Calculated properties

amorphous SiO2 with 4.1 OH per nm², band of the O-H stretch of hydrogen-bonded OH bonded to Si (the lower in wavenumber of 2 such; one mode per cell) at the reacting site after the step O-H* + SiH3(NiPr2) → O-SiH3* + HNiPr2, 1.5 nm² cell
functional: GGA-PBEsol
remark: not checked against measurements; one small patch, and a learned potential made the glass; the product may have lower forms; rough, from few k-points
total in-plane IR intensity per cell (both components added): 2500 km/mol

clean (2 × 1) Si(001) surface, band of the scissor of SiH2 bonded to C and Ge (one mode per cell) at the reacting site after the step SiH3CH3(g) → SiH2CH3* + H* (at neighbouring atoms of two dimers in one row (bare Ge and bare Ge)), 2.4 nm² cell
functional: GGA-PBEsol
remark: not checked against measurements; the product may have lower forms; rough, from few k-points
total in-plane IR intensity per cell (both components added): 55 km/mol

hydroxylated α-Al$_2$O$_3$(0001) (15.3 bridging OH/nm²), band of the O-H stretch of hydrogen-bonded OH bonded to two Al (the lower in wavenumber of 2 such; one mode per cell) at the reacting site after the step O-H* + SiMe3(NMe2) → O-SiMe3* + HNMe2, 1.4 nm² cell
functional: GGA-PBEsol
remark: not checked against measurements; the product may have lower forms
infrared band strength per cell for out-of-plane polarisation: 0.1 km/mol

β-Si$_3$N$_4$(0001) covered with NH$_2$ (6.0 nm⁻²) and NH (6.0 nm⁻²), band of the Mo-N stretch of N bonded to Mo and Si (mixed with the twist of NH2 bonded to two Si; Si-N stretch of N bonded to Mo and Si; one mode per cell) at the reacting site before the step N-MoF5* + N2H4 → N-MoF4(NHNH2)* + HF (earlier: MoF6 binds at N-H and loses F as HF; one surface proton had also moved), 1.5 nm² cell
functional: r2SCAN+rVV10
remark: not checked against measurements
infrared band strength per cell for out-of-plane polarisation: 200 km/mol

AlN(10$\bar{1}$0) with all Al on-top sites singly occupied by NH$_2$ and all N on-top sites by H, band of the twist of NH2 bonded to Al and Hf (mixed with the wag of NH2 bonded to Al and Hf; one mode per cell) at the reacting site after the step N-H* + Hf(NMe2)4 → N-Hf(NMe2)3* + HNMe2, 0.9 nm² cell
functional: GGA-PBEsol
remark: not checked against measurements; the product may have lower forms; rough, from few k-points
total in-plane IR intensity per cell (both components added): 190 km/mol